First-principles data

regular O atom (as a self-trapping site) near the interface of amorphous HfO2 on amorphous InGaZn4O7, interface 1, depth 2.3 Å into a-InGaZn4O7, CN(Ga) = 1, CN(In) = 1, CN(Zn) = 1; HSE06 (remark: one site in one model; shallow levels aren't counted); stable charge across the gap of amorphous InGaZn4O7 0.00 e
extra Cu atom at an interstitial site near the amorphous Al2O3/amorphous InGaZn4O7 interface, site in a-Al2O3 at 1.8 Å from interface no. 1, coordinated by 4 O in the +3 state and by 4 O in the +1 state; r²SCAN (remark: one site in one model; shallow levels aren't counted); stable charge across the gap of amorphous InGaZn4O7 2 e